First-principles data

When V_C (q = 0) in rhombohedral Ti₅Al₂CN₂ in R-3m (40-atom simulation cell) is calculated with r2SCAN, the density of states within about 0.4 eV of the Fermi energy is 0.488 states/eV per atom. We ran N12 on monoclinic La₂Pd₅PtSi in Cm and found that its density of states within about 0.4 eV of the Fermi energy is 0.446 states/eV per atom. When Ta2CoSi2 in Immm is calculated with mBEEF, the density of states within about 0.4 eV of the Fermi energy is 0.534 states/eV per atom. When tetragonal Ag₆InSb in I4/mmm is calculated with optB86b-vdW, the density of states within about 0.4 eV of the Fermi energy is 0.273 states/eV per atom. When C_S (6-fold site) in hexagonal Nb₃S₄ in P6₃/m (1-in-16 replacement) is calculated with r2SCAN, the density of states within about 0.4 eV of the Fermi energy is 0.396 states/eV per atom. When orthorhombic NbNi₂Cu in Pmmn is calculated with PBEsol, the density of states within about 0.4 eV of the Fermi energy is 0.638 states/eV per atom. When Ni_Cu (next to 8 Cu and 4 Ga) in tetragonal AuCu₅Ga₂ in I4/mmm (1-in-20 replacement) is calculated with r2SCAN+SOC, the density of states within about 0.4 eV of the Fermi energy is 0.303 states/eV per atom. When Zr_Mg in hexagonal MgB₂ (doped with 4.17% zirconium) is calculated with r2SCAN, the density of states within about 0.4 eV of the Fermi energy is 0.202 states/eV per atom. We ran LDA on tetragonal ScZn₂Ge in P4/mmm and found that its density of states within about 0.4 eV of the Fermi energy is 0.315 states/eV per atom. We ran PBEsol on Au_In (q = 0) in orthorhombic Au₅Ag₄In₂ in Pbam (44-atom simulation cell) and found that its density of states within about 0.4 eV of the Fermi energy is 0.284 states/eV per atom. We ran r2SCAN on Zr_Ti (site 2 of 2) in hexagonal Ti₄SnPN₂ in P-6m2 (1-in-16 replacement) and found that its density of states within about 0.4 eV of the Fermi energy is 0.508 states/eV per atom. We ran LDA on v_Nb (q = 0) in tetragonal NbVGe₂Sb₂ in P4mm (24-atom simulation cell) and found that its density of states within about 0.4 eV of the Fermi energy is 0.432 states/eV per atom. We ran HSE06 on V_Sn (q = 0) (4-fold site) in orthorhombic TiSn₂ in Fddd (36-atom simulation cell) and found that its density of states within about 0.4 eV of the Fermi energy is 0.479 states/eV per atom. When a neutral Ca vacancy (site 2 of 2) in Ca2BiSb in R3m (32-atom cell) is calculated with r2SCAN, the density of states within about 0.4 eV of the Fermi energy is 0.242 states/eV per atom. When V_Si (q = 0) (next to 3 Ge, 2 Mo, 2 Si and 3 W) in monoclinic W₂MoGe₃Si₃ in Cm (27-atom simulation cell) is calculated with r2SCAN, the density of states within about 0.4 eV of the Fermi energy is 0.345 states/eV per atom. When Arᵢ (q = 0) in tetragonal Y₂Pd₅Si₂ in P4/mmm (36-atom simulation cell) is calculated with r2SCAN+SOC, the density of states within about 0.4 eV of the Fermi energy is 0.312 states/eV per atom. We ran PBEsol on cubic ordered FeGa₀.₅Al₀.₅ in Pm-3m and found that its density of states within about 0.4 eV of the Fermi energy is 1.108 states/eV per atom, its spin polarization near EF is -57.71 % and its largest on-site spin moment is 0.699 Bohr magnetons. When tetragonal LaIn₆ in P4/nbm is calculated with PBEsol (remark: doubtful), the density of states within about 0.4 eV of the Fermi energy is 0.270 states/eV per atom. We ran LDA on S_Se (q = 0) in trigonal NbSnS₂Se₂ in P-3m1 (24-atom simulation cell) and found that its density of states within about 0.4 eV of the Fermi energy is 0.323 states/eV per atom. When Se substituting for S in MgSc3S in Pm-3m (12.5% Se) is calculated with HSE06, the density of states within about 0.4 eV of the Fermi energy is 0.582 states/eV per atom. When orthorhombic Ta₂Mo₄BC₃ in Amm2 is calculated with LDA, the density of states within about 0.4 eV of the Fermi energy is 0.550 states/eV per atom. When monoclinic CaMg₄NbO₆ in C2/m is calculated with r2SCAN, the density of states within about 0.4 eV of the Fermi energy is 0.391 states/eV per atom and the E_mix (ref. Mg₅NbO₆ and Ca₅NbO₆, both C2/m) is 3.310 meV atom⁻¹. We ran BEEF-vdW on CsCl-type MnRh and found that its density of states within about 0.4 eV of the Fermi energy is 0.772 states/eV per atom, its spin polarization near EF is 71.69 % and its largest on-site spin moment is 3.439 Bohr magnetons. Experiment gives MnRh (tetragonal CuAu (L1_0) type, P4/mmm) an ordered moment of 2.3 μB (for Mn, 77 K, neutron diffraction). We ran PBEsol on cubic LaFe₂ in Fd-3m and found that its density of states within about 0.4 eV of the Fermi energy is 1.119 states/eV per atom, its spin polarization near EF is -45.33 % and its largest on-site spin moment is 1.918 Bohr magnetons. When Ir substituting for Co (next to 8 Co and 4 Cr) in CrCo3 in P4/mmm (1 in 24) is calculated with r2SCAN (remark: doubtful), the density of states within about 0.4 eV of the Fermi energy is 0.898 states/eV per atom, the spin polarization near EF is -40.10 %, the total spin magnetic moment of the cell is 39.68 Bohr magnetons and the largest on-site spin moment is 2.535 Bohr magnetons. When Fe_V in triclinic Hf₂VTe₆ in P-1 (1-in-4 replacement) is calculated with r2SCAN+rVV10, the density of states within about 0.4 eV of the Fermi energy is 0.404 states/eV per atom, the spin polarization near EF is 37.06 %, the total spin magnetic moment of the cell is 7.717 Bohr magnetons and the largest on-site spin moment is 2.696 Bohr magnetons. When alpha-Sn in Fd-3m is calculated with vdW-DF-cx, the density of states within about 0.4 eV of the Fermi energy is 0.084 states/eV per atom. We ran PBEsol on a neutral P vacancy (next to 3 Cu) in Sr2CoCuP2 in P-6m2 (24-atom cell) and found that its density of states within about 0.4 eV of the Fermi energy is 0.622 states/eV per atom, its spin polarization near EF is -20.96 % and its largest on-site spin moment is 0.645 Bohr magnetons. We ran rev-vdW-DF2 on Al_Sc (q = 0) in tetragonal ScCoAl₅ in P4/mmm (28-atom simulation cell) and found that its density of states within about 0.4 eV of the Fermi energy is 0.399 states/eV per atom. We ran r2SCAN+rVV10 on a neutral Al vacancy (next to 6 Al, 4 Cu and 1 Pt) in Pt2Ni2Cu2Al9 in P-3m1 (45-atom cell) and found that its density of states within about 0.4 eV of the Fermi energy is 0.225 states/eV per atom. When V_Ni (q = 0) in tetragonal CaNi₂Ga₂ in I4/mmm (25-atom simulation cell) is calculated with PBEsol, the density of states within about 0.4 eV of the Fermi energy is 0.595 states/eV per atom. When V_Pd (q = 0) (11-fold site) in tetragonal Pd₅CuAs in P4/mmm (28-atom simulation cell) is calculated with PBEsol, the density of states within about 0.4 eV of the Fermi energy is 0.615 states/eV per atom.